We ran optB88-vdW on the (010) orthorhombic Hf2ZrRhAu2Al3 surface (space group Amm2) (17.4 Å slab) and found that its work function is 3.97 eV.